DFT results

PBE0-D3(BJ) gives the gas-phase reaction Ti(NMe2)3(NSi2H6) → Ti(NMe2)3 + NSi2H6 (NSi2H6: disilylamido) (remark: not checked against measurements) a DH_298 (bond dissociation enthalpy) of 415.9 kJ mol⁻¹ and a molar reaction entropy Δ_rS_m at 298 K and 1 bar of 199 J/(mol K).
HSE06-D3(BJ)//r2SCAN+rVV10 gives the reaction benzotriazole → C6H4N3* + H* (by N-H scission) on amorphous HfO2 with 6.7 OH per nm² (1.19 nm² cell) (remark: not checked against measurements; one patch of a glass that a learned potential made) a reaction energy with the products still adsorbed, referenced to the separated reactants of -1.65 eV.
ωB97M-V//ωB97X-D3(BJ) gives the gas-phase dissociation Ti(OMe)⁻ → Ti + OCH3⁻ (remark: not checked against measurements; a ground state's spin is unsure) an energy of dissociation at 0 K of 3.11 eV.
RPBE on rescaled r2SCAN geometries (VASP) predicts that substitutional Ca on the Al site at the (111) intrinsic stacking fault in cubic Al [Fm-3m] (relative to its site in the bulk) (remark: not checked against measurements) has a relative energy of the site with local hexagonal stacking at a distance of 1.2 Å from the middle of the fault of -0.214 eV and a relative energy of the site with local cubic stacking at a distance of 3.5 Å from the middle of the fault of -0.118 eV.
r2SCAN-D4//ωB97X-D3(BJ) predicts that the gas-phase dissociative ionization e⁻ + Sn(iPr)(NMe2)3 → Sn(iPr)(NMe2)2 + NMe2⁺ + 2 e⁻ (remark: not checked against measurements; a ground state's spin is unsure; the ion is taken intact, though it has a lower isomer) has an E_th (thermochemical, 0 K) of 10.67 eV.
HSE06 gives an O vacancy with added 2 F near the interface of amorphous HfO2 on amorphous InGaZn4O7 (6.7 Å into the amorphous InGaZn4O7 from interface 1) (remark: one site in one model; a lower structure may be missing; a nearby site is lower; a lower state of another sort isn't counted; not checked against measurements) a binding energy against dissociation into 2 free F atoms (positive = bound), at E_F = E_V of amorphous InGaZn4O7 of 2.99 eV, an E_B (positive = exothermic binding) from 2 atomic F, midgap E_F in a-InGaZn4O7 of 5.47 eV and a total binding energy with respect to 2 isolated F atoms (positive = stable), Fermi level at the a-InGaZn4O7 conduction band edge of 7.94 eV.
rev-vdW-DF2 predicts that adsorbed layer of C atoms on Al/Co-terminated CoAl(110) (0.91 nm² cell) has a work function Φ at 1.1 nm⁻² of 5.01 eV, a Δq_Bader per adsorbate (mean, negative for electron gain) at 1.1 nm⁻² of -1.66 e, a work function Φ at 4.4 nm⁻² of 5.01 eV, a Δq_Bader per adsorbate (mean, negative for electron gain) at 4.4 nm⁻² of -1.36 e, a work function Φ at 5.5 nm⁻² of 5.09 eV and a Δq_Bader per adsorbate (mean, negative for electron gain) at 5.5 nm⁻² of -1.27 e.
rev-vdW-DF2//r2SCAN+rVV10 predicts that the reaction HfCp(NMe2)3 → C11H22HfN3* + H* (by C-H scission; HfCp(NMe2)3 = (cyclopentadienyl)tris(dimethylamido)hafnium) at a full inhibitor layer of trimethoxy(propyl)silane (bound by Si(nPr)(OMe)3 → SiC6H15O3* + ½ H2; 1.9 per nm²) on Ru (0001), bare (1.57 nm² cell) (remark: not checked against measurements; an unconfirmed saddle; the inhibitors move aside, over an unknown barrier) has a TS energy relative to separated reactants of 1.24 eV, an E_a from the adsorbed state of 1.89 eV and an E_TS(inhibited) − E_TS(uninhibited), each at its best site of 3.57 eV.
ωB97X-D3(BJ) predicts that gaseous RuH(OSi(NH2)3)(C2H5)Cp(CO) (remark: a species has a lower, rearranged form) has a total dipole moment of 3.87 D.
HSE06 on r2SCAN geometries predicts that a Ga atom (bonded to 4 O; 3.74 Å from the defect) at interstitial H (charge +1; as a hydroxyl; nearest metals Zn at 2.4 Å, Zn at 2.6 Å, Zn at 2.9 Å, In at 2.9 Å and In at 3.4 Å) in a-InGaZnO (In:Ga:Zn = 1:1:2) (remark: such values missed their lab check; a learned potential made the glass) has a ⁷¹Ga C_Q of -12.6 MHz.
r2SCAN+rVV10 with PBEsol's Born charges and ε∞ gives a (100) superlattice of rutile TiO2 and ZrO2 (1 and 1 cation planes in turn, stress-free, space group Cmc21, the ideal rutile cell's axes, single domain at 0 K and fixed strain) (remark: this method missed its lab check; the cell is polar, so this may be a frozen ferroelectric's response; undoped rutile TiO2 comes out much too soft) a k value normal to the layers between fields of ±1 MV/cm of 42.1, a dielectric polarisation induced along the layer normal by a 1 MV cm⁻¹ field of 3.64 μC cm⁻² and a capacitive energy density with an electric field of 1 MV/cm across the layers of 1.81 J/cm³.
HSE06 predicts that Ge on Si's site next to interstitial H in diamond cubic Si [Fd-3m] (charge 0, spin 1/2, about C3v symmetry, nucleus: Si with 4 Si at 2.36 Å, 4.46 Å from the atom with the most spin, mean of 3 alike) (remark: this charge is never the stable one; probably depends on the cell's size; the isotropic part lacks core polarization) has a ²⁹Si a_iso of -8.69 MHz and an A_dip(²⁹Si) (A∥ = A_iso + 2A_dip) of -0.26 MHz.